Calculated properties

| compound | space group | system | method | remark | result |
|---|---|---|---|---|---|
| amorphous SiO2 with 4.1 OH per nm² | - | loss peak (mostly the O-H stretch of OH bonded to Si; the lower in wavenumber of 2 such) in the infrared difference spectrum (after less before, reacting groups only, field normal to the surface, 20 cm-1 line width) of the step O-H* + Si(nPr)Cl3 → O-Si(nPr)Cl2* + HCl, 1.5 nm² cell | r2SCAN+rVV10 | such values missed their lab check in r2SCAN+rVV10; one small patch, and a learned potential made the glass; the product may have lower forms | harmonic wavenumber 3832 1/cm |
| diamond cubic Si | Fd-3m | B on Si's site next to In on Si's site, charge 0, C3v symmetry, local vibrational mode: the only one, 2-fold degenerate | RPBE at r2SCAN's lattice | the structure may be metastable in r2SCAN; the ground state's spin is unsure | harmonic mode frequency ω (64-site supercell, Brillouin zone sampled at one point) 672 1/cm |
| clean β-Si$_{3}$N$_{4}$(0001) slab | - | band of the C-H stretch of CH3 bonded to N (the highest in wavenumber of 3 such; one mode per cell) at the reacting site after the step Hf(NEtMe)4 → Hf(NEtMe)3* + NEtMe*, cell area 1.5 nm² | rev-vdW-DF2 | such values missed their lab check in r2SCAN+rVV10; the product may have lower forms | harmonic wavenumber 3023 1/cm |
| amorphous Al2O3 with 7.2 F per nm² | - | band of the Al-F stretch of F bonded to Al (the higher in wavenumber of 2 such; one mode per cell), 1.1 nm² cell | DFT-PBEsol | such values missed their lab check in r2SCAN+rVV10; one small patch, and a learned potential made the glass | harmonic wavenumber 881 1/cm |